DFT results

At the r²SCAN level, monoclinic tin(IV) carbonate [P2₁/c] shows an incompressibility of 44 GPa. At the r²SCAN+rVV10 level, rhombohedral Ti₂Ag₃S₆ [R-3] shows an incompressibility of 54 GPa.